Simulation summary

Within HSE06-D3(BJ)//r2SCAN+rVV10, MoO2Cl2 adsorbed on a full inhibitor layer of 1,2,4-triazole (bound by triazole + OH* → C2H2N3* + H2O; 3.4 per nm²) on amorphous SiO2 with 4.1 OH per nm² (1.45 nm² cell) (remark: not checked against measurements; one patch of a glass that a learned potential made; the slab has a lower form) is found to have an adsorption energy of the intact molecule, negative when bound of -1.15 eV.
Within r2SCAN-D4//ωB97X-D3(BJ), the gas-phase dissociation MoCpF2 → MoF2 + Cp (remark: not checked against measurements; a ground state's spin is unsure) is found to have a BDE(0 K) of 3.45 eV.
One He atom in organosilica glass (SiCOH) with equimolar CH3 and Si (model composition Si₂₂C₂₂O₃₃H₆₆) (static geometry at the minimum-energy site of one simulation cell, centre 2.59 Å from the closest atom of the guest-free glass, closest contact He···H = 2.62 Å) was studied in r2SCAN+rVV10 (remark: the glass is a bond-switching model), where its atoms-in-molecules (AIM) charge on helium equals -0.01 e, its maximum displacement d_max of any glass atom equals 0.07 angstrom and its energy cost of deforming the glass equals 0.00 eV.
Within harmonic transition-state theory on RPBE//rev-vdW-DF2, the elementary step Ta(CH₃O)(NH)(ad) → Ta(CH₃O)(ad) + NH(ad) on ε-TaN(101̄1) terminated by N atoms (remark: the saddle has no imaginary mode on a rigid slab) is found to have a log10 of the forward rate coefficient in s⁻¹ at 200 °C of 3.4, a log10 of the forward rate coefficient in s⁻¹ at 300 °C of 5.0, a log10 of the forward rate coefficient in s⁻¹ at 400 °C of 6.1 and a base-10 logarithm of the per-site reverse rate constant in s⁻¹ at 300 °C and unit coverages of 7.2.
Within r2SCAN meta-GGA, an O atom (bonded to 1 In and 3 Zn; 2.89 Å from the defect) at an O vacancy (charge 0; the missing O was bonded to 1 In and 2 Zn; nearest metals Zn at 1.4 Å, In at 1.7 Å, Zn at 1.8 Å, In at 3.2 Å and Zn at 3.5 Å) in InGaZnO₄ (amorphous, quench rate = 270 K/ps) (remark: such values missed their lab check; a learned potential made the glass; the structure isn't a minimum in HSE06) is found to have a ¹⁷O quadrupole coupling C_Q (eQV_zz/h) of 2.17 MHz and a ηQ of 0.74.
Within r2SCAN+rVV10, HfO₂ (Pca2₁) doped with Ce at 12.5% of the cation sublattice ((111) epitaxial film, -2% biaxial strain, alloy modeled by one Hf₂₈Ce₄O₆₄ SQS) is found to have an average Bader charge of Ce of 2.41 e, an average Bader charge of Hf of 2.73 e and an average Bader charge of O of -1.34 e.
Within optB88-vdW, RuCp2 adsorbed on bare C54-TiSi2(001) (molecularly adsorbed at 0.64 per nm²) (remark: partly dissociated, with a bond stretched by over 18%; the thin slab distorts; the surface is metastable, as it has a lower form) is found to have a shortest bond from adsorbate Ru to surface Ti of 2.84 angstrom.
the gas-phase ion-pair formation e⁻ + Ir(PF3)2 → Ir(PF3)⁺ + PF3⁻ + e⁻ was studied in B2GP-PLYP-D3(BJ)//ωB97X-D3(BJ) (remark: not checked against measurements; includes a large, rough spin-orbit shift), where its thermodynamic threshold energy at 0 K equals 10.42 eV.
Within harmonic transition-state theory on r2SCAN+rVV10//rev-vdW-DF2, the reaction CHNH2* → NH2* + CH* on Al/Sc-terminated Al3Sc(111) (remark: the same calculation in rev-vdW-DF2 missed its lab check on barriers) is found to have a log10 of the forward rate coefficient in s⁻¹ at 200 °C of 1.9, a log10 of the forward rate coefficient in s⁻¹ at 300 °C of 4.0, a log10 of the forward rate coefficient in s⁻¹ at 400 °C of 5.5 and a base-10 logarithm of the per-site reverse rate constant in s⁻¹ at 300 °C and unit coverages of -1.8.
Within transition-state theory on r2SCAN-D4//PBE0-D3(BJ), the gas-phase reaction SiH4 + H2O → SiH3(OH) + H2 (remark: not checked against measurements; the barrier from the reactants' complex may be much higher) is found to have a lg(k′/s⁻¹) at 200 °C and 100 Pa coreactant partial pressure, pseudo-first-order of -11.6, a lg(k′/s⁻¹) at 300 °C and 100 Pa coreactant partial pressure, pseudo-first-order of -8.8 and a lg(k′/s⁻¹) at 400 °C and 100 Pa coreactant partial pressure, pseudo-first-order of -6.9.
A P substitutional on Ti (PTi) in rhombohedral PZT 50/50 (Pb₂ZrTiO₆) [R3m] was studied in r2SCAN with HSE06 band edges (remark: this method missed its lab check), where its highest thermodynamically stable charge state equals 1 e and its minimum stable charge state equals -1 e.
the reaction MoBr4* → MoBr3* + Br* on Mo(110) precovered with 8.0 N per nm² (1.12 nm² cell) was studied in r2SCAN+rVV10//rev-vdW-DF2 (remark: the same calculation in rev-vdW-DF2 missed its lab check on clean surfaces' barriers; the saddle has no imaginary mode on a rigid slab; the layer rearranges into a higher form than its reference, and a lower one may exist; the clean surface's value is doubtful), where its ETS(covered) − ETS(clean), both relative to the gas phase equals 3.63 eV.
S-site-doped 2H-WS₂ (P63/mmc) with an atomic ratio Cl/(S + Cl) of 2.08% (7.7×10²⁰ cm⁻³) (periodically doped bulk layered solid, neutral dopants, cell held at the pristine r2SCAN+rVV10 size and shape, no spin-orbit interaction) was studied in TASK on r2SCAN+rVV10 geometries (remark: not checked against measurements; its carriers are neither clearly free nor bound; the conduction band edge is ill-defined), where its doping-induced shift of the lowest sublevel of the split conduction band edge (majority spin) equals -0.299 eV, its majority-spin spectral weight of the lowest CBM sublevel equals 18 %, its doping-induced shift of the second-lowest majority-spin CBM sublevel equals -0.096 eV, its spectral weight of the second-lowest level into which the conduction band edge splits (majority spin) equals 18 %, its shift on doping of the third-lowest level into which the conduction band edge splits (majority spin) equals -0.055 eV and its spectral weight of the third-lowest level into which the conduction band edge splits (majority spin) equals 23 %.
Interstitial As in bixbyite In2O3 [Ia-3] (charge +3, no free-carrier scattering, 1e20 defects/cm³) was studied in r2SCAN + T-matrix and Boltzmann transport (remark: this method missed its lab check on dopants that give free carriers; the defect's scattering is probably a little low; rough, as an atom is too loosely held to be harmonic), where its mean phonon-defect scattering rate τ⁻¹ at 0.5 THz from the force-constant perturbation VK alone equals 12 ns⁻¹, its mean phonon-defect scattering rate τ⁻¹ at 1 THz from the force-constant perturbation VK alone equals 410 ns⁻¹, its mean phonon-defect scattering rate τ⁻¹ at 1.5 THz from the force-constant perturbation VK alone equals 93 ns⁻¹, its mean phonon-defect scattering rate τ⁻¹ at 2 THz from the force-constant perturbation VK alone equals 130 ns⁻¹, its mean phonon-defect scattering rate τ⁻¹ at 3 THz from the force-constant perturbation VK alone equals 150 ns⁻¹ and its mean phonon-defect scattering rate τ⁻¹ at 4 THz from the force-constant perturbation VK alone equals 140 ns⁻¹.
Re single atom on suspended monolayer h-BN with a single V_B defect (relaxed adsorption geometry) was studied in r2SCAN+rVV10 (remark: this method missed its lab check), where its atom-to-midplane distance of the sheet equals 1.17 angstrom.
Within ωB97M-V/SMD//B3LYP-D4 with no outer waters and a literature proton hydration energy, [Ru(NH₂OH)(H₂O)₅]2+ = [Ru(NH₂OH)(OH)(H₂O)₄]+ + H+ (aqueous) (ligand, in any protonation state: hydroxylamine) (remark: this method missed its lab check; the method's mean absolute error on like measurements is 4.1 log units) is found to have an acid dissociation exponent at 25 °C of 6.4 and a ΔG° of reaction at 25 °C of 36.7 kJ mol⁻¹.
Within r2SCAN (VASP), substitutional S solute on the P site at a coherent (111) twin boundary in cubic boron phosphide (BP) [F4̄3m] (ortho-twin, in the +1 charge state) is found to have a Bader charge of S at the site nearest the fault plane of -1.2 e, a minimum S–B separation for the site nearest the fault plane of 1.991 angstrom, an off-site shift Δr(S) at the site closest to the fault of 0.00 angstrom, a sulfur Bader net charge away from the fault (bulk-like site) of -1.2 e, a distance from S to its nearest B neighbor in the bulk-like region far from the fault of 1.988 angstrom and an off-center displacement of S far from the fault of 0.00 angstrom.
Within PBEsol + Boltzmann transport with a constant mean free path, YCoC2 [Amm2] (r2SCAN structure, axes a < b < c) (remark: not checked against measurements) is found to have a transverse orbital magnetoresistance Δρ/ρ at Bλ = 100 T nm (averaged over three axes) of 1.2 %, a transverse orbital magnetoresistance Δρ/ρ at Bλ = 1000 T nm (averaged over three axes) of 35 %, an orbital magnetoresistance with field parallel to current (average of three axes, B times mean free path = 100 T nm) of 0.49 % and an orbital magnetoresistance with field parallel to current (average of three axes, B times mean free path = 1000 T nm) of 12 %.
CH₃CH(CH₃)CH₃(a) → CH₃C(CH₃)CH₃(a) + H(a) on the Ru(101̄1) facet was studied in RPBE//rev-vdW-DF2 (remark: the reactant is unbound in this method, so this means little), where its forward barrier Ea,fwd, referenced to the adsorbed reactant equals 1.02 eV.
The H-H pair (Hᵢ–Hᵢ) in zincblende gallium phosphide (lowest-energy configuration for each charge state) was studied in HSE06 hybrid DFT (remark: not checked against measurements), where its hydrostatic strain-induced shift in formation energy for charge state q = 0 at ΔV/V = -1.5% equals 48 meV, its hydrostatic strain-induced shift in formation energy for charge state q = 0 at ΔV/V = +1.5% equals -46 meV, its formation energy shift for q = 0 under -2% in-plane biaxial strain on (001), energetically preferred orientation equals 71 meV, its formation energy shift for q = 0 under +2% in-plane biaxial strain on (001), energetically preferred orientation equals -81 meV, its formation energy at -1% strain under [110] uniaxial stress relative to the unstrained crystal, charge state 0, energetically most favourable orientation equals 16 meV and its formation energy at +1% strain under [110] uniaxial stress relative to the unstrained crystal, charge state 0, energetically most favourable orientation equals -22 meV.
Within PBEsol (partly with r2SCAN force constants) + T-matrix and Boltzmann transport, a Fe interstitial defect (Feᵢ) in wurtzite aluminum nitride [P6₃mc] (charge state +2, free-carrier scattering neglected, defect concentration 1 × 10²⁰ cm⁻³, directionally averaged) (remark: the same calculation in r2SCAN missed its lab check on dopants that give free carriers; the defect's scattering is probably a little low) is found to have a kL (T = 300 K, boundary scattering length 20 nm) of 26.9 W m-1 K-1, a kL (T = 300 K, boundary scattering length 100 nm) of 56.0 W m-1 K-1 and a kL (T = 300 K, boundary scattering length 1000 nm) of 98.9 W m-1 K-1.
Interstitial Mo in CuAu-ordered GaAlAs2 [P-4m2] (an ordered alloy) was studied in HSE06 hybrid DFT, where its d_min(Mo–Al), q = +2 equals 2.64 angstrom, its d_min(Mo–Ga), q = +1 equals 2.59 angstrom and its d_min(Mo–Ga), q = 0 equals 2.53 angstrom.
A Ga atom (bonded to 4 O at 1.84 to 1.89 Å) (the higher in coupling of 2 such) in amorphous Ga-Zn oxide (Ga:Zn = 1:1) (defect-free, quenched sample 2) was studied in LAK on r2SCAN geometries (remark: such values missed their lab check; a learned potential made the glass), where its C_Q (e²qQ/h) of ⁷¹Ga equals 12.6 MHz.
The reaction EtOH → OEt* + H* (by O-H scission, opening one of the surface's Si-N bonds; EtOH = ethanol) on amorphous Si₃N₄ with 4.3×10¹⁴ cm⁻² NH₂ and 4.3×10¹⁴ cm⁻² NH (in-plane cell area 1.16 nm²) was studied in ωB97M-V//r2SCAN+rVV10 (remark: not checked against measurements; its edge-sharing tetrahedra may be unusually reactive; one patch of a glass that a learned potential made; the slab has a lower form), where its annealed-surface reaction energy, separated reactants to adsorbed products equals -1.06 eV.